Simulation summary

baddeleyite-type hafnium oxide, W–S defect pair (W<sub>Hf</sub>–S<sub>O</sub>), charge +1, spin 1/2, on the O site with 4 Hf at a mean 2.20 Å, about C1 symmetry, nucleus: O with 1 W at 1.95 Å and 2 Hf at 2.10 Å, 1.95 Å from the atom with the most spin
functional: HSE06 hybrid DFT
remark: the sign means little, as η is near 1
quadrupole coupling eQVzz/h of ¹⁷O: -2.05 MHz
field-gradient asymmetry η: 0.90